Simulation summary

With r2SCAN meta-GGA, we obtain for a nearest-neighbor Li_i–P_N pair in wurtzite GaN (space group P63mc) (charge +1, atom: Li with 3 N at 1.98 to 1.99 Å, 6 Ga at 2.34 to 2.45 Å and 1 P at 2.54 Å, part of the defect) a net Bader charge on Li in the ground state of 0.81 e.
Calculations on thermal ALD of TiN on N/Ti-terminated TiN(100) from Ti(CH3)2Cp2, then N2H4 (doses: 10 Pa for 2 s then 100 Pa for 10 s, with 5 s purges) with a mean-field microkinetic model on optB88-vdW//rev-vdW-DF2 (worse than guessing on published processes) (remark: this model missed its lab check; the model lacks some of a nitride's states, so a lack of growth may be false; the model has no sink for the precursor's carbon, so any that stays limits growth) yield a low-temperature edge of the ALD window for temperatures scanned from 50 to 400 °C of 350 °C.
Calculations on Mo((CH3)3CN)2(N(CH3)2)2 adsorbed on Mo(321) precovered with 5.4 CH3 per nm² (1.67 nm² cell) with optB88-vdW//rev-vdW-DF2 (remark: the same calculation in rev-vdW-DF2 missed its lab check on clean surfaces; the layer rearranges into a higher form than its reference, and a lower one may exist; an adsorbed state may be short-lived; the search may have missed a lower arrangement of the layer) yield an adsorption energy E_ads (negative = bound) of -1.78 eV and an E_ads − E_ads(clean surface), positive if weaker of 2.90 eV.
With r²SCAN+rVV10, we obtain for adsorbed CHF3 on rutile SnO2(110) after fluorination to 4.7 terminal plus 4.7 bridging F per nm² (coverage 0.78 per nm², intact) a net charge of the adsorbed species by Bader partitioning of 0.00 e and a vacuum energy level shift on adsorption of -0.05 eV.
Calculations on a single Cl adatom on Ag(100) with DFT (PBEsol) (remark: not checked against measurements) yield an energy change on adsorbing an isolated atom on the surface (negative if bound) of -3.388 eV.
Calculations on a nearest-neighbor Va_O–Sc_Hf pair in monoclinic HfO2 (on the O site with 4 Hf neighbours at a mean 2.20 Å, net spin 0 μB at charge -1 and 1 μB at charge -2) with DD-r²SCAN (remark: the pair isn't bound at some charges; from an extrapolated curve; such barriers missed their lab check, and real ones can be far lower) yield a ΔE_b for electron capture, q = -1 (classical, from potential energy curves along the configuration coordinate) of 0.02 eV and a Marcus barrier for electron capture in charge state -1 of 0.02 eV.
With r2SCAN meta-GGA, we obtain for S-segregated Ru(0001)/TaN(0001) coincidence interface, with TaN in the WC prototype and Ta-terminated (most stable interstitial site, one solute atom per 1.01 nm², matched at 16:13 surface cells, rotated by 13.9°, TaN strained by 2.2% and 2.2%) (remark: not checked against measurements; an idealized interface, with no sites tried inside the TaN) an E_seg vs. substitutional solute in bulk Ru (E_seg < 0: segregation favored) of -1.11 eV.
Calculations on the reaction HF(g) → HF(surface, split or whole) on β-Si3N4(10-10) with 4.5 NH2 and 4.5 NH per nm², after adsorbing 1.5 HF per nm² (1.32 nm² cell) with rev-vdW-DF2//r²SCAN+rVV10 (remark: not checked against measurements) yield an integral reaction energy at this coverage, averaged from zero coverage of -1.51 eV and a mean differential reaction energy over the coverage step from 0.8 per nm² to this coverage of -1.52 eV.